Mo2Re2S5Te3 in Pm, As substituting for S (site 4 of 5), 1 in 10 by rVV10 -> substitution energy 0.71 eV
barium niobium oxide (Ba<sub>2</sub>Nb<sub>5</sub>O<sub>9</sub>) in P4/mmm, Nb-site Ru (Ru<sub>Nb</sub>) (5-fold site), 1 in 10 by HSE -> substitution energy 2.75 eV